LDA gives the (110) surface of AuPdZn2 (Fm-3m) (6.6 Å film) (remark: doubtful: it includes the strain energy of another functional's geometry) a γ_surf of 1.68 J m⁻².
PBEsol gives the (110) surface of LiPdAgIn (F-43m) (slab thickness = 6.8 Å) a γ_surf of 1.08 J m⁻².
MACE-MPA-0 (machine-learned potential) gives the (110) surface of CrTiHfN3 (I4mm) (slab thickness = 6.5 Å) a γ_surf of 1.24 J m⁻².
LDA gives the (100) surface of ordered Mg0.8Zn0.2O (C2/m) (slab thickness = 12.9 Å) (remark: doubtful: it includes the strain energy of another functional's geometry) a γ_surf of 3.43 J m⁻².
PBE predicts that the (100) surface of strontium iodide (SrI2) (Pnma) (slab thickness = 6.3 Å) has a γ_surf of 0.06 J m⁻².
PBE gives the (11-20) surface of ordered ZnSe0.4Te0.6 (R3m) (slab thickness = 8.5 Å) a γ_surf of 0.22 J m⁻².
MACE-MPA-0+D3(BJ) (machine-learned potential) predicts that the (11-20) surface of LaAgO2 (P6_3/mmc) (slab thickness = 9.6 Å) has a γ_surf of 0.98 J m⁻².
PBE gives the (100) surface of Rb4PCl (Pmn2_1) (slab thickness = 5.3 Å) (remark: doubtful: it includes the strain energy of another functional's geometry) a γ_surf of 0.16 J m⁻².
PBEsol predicts that the (110) surface of fcc gold (slab thickness = 7.2 Å) has a γ_surf of 1.25 J m⁻². Measurements on Au (Fm-3m) find a mean surface energy of 1.39 J/m² (polycrystal).
PBEsol predicts that the (10-10) surface of cinnabar-type CdTe (P3221) (13.3 Å film) (remark: doubtful: it includes the strain energy of another functional's geometry) has a γ_surf of 0.59 J m⁻².
optB88-vdW gives the (11-20) surface of hexagonal tungsten disilicide (P6_222) (slab thickness = 7.6 Å) (remark: doubtful: it includes the strain energy of another functional's geometry) a γ_surf of 1.99 J m⁻².
PBE gives the (11-20) surface of InAlAsBi (R3m) (slab thickness = 11.2 Å) a γ_surf of 0.40 J m⁻².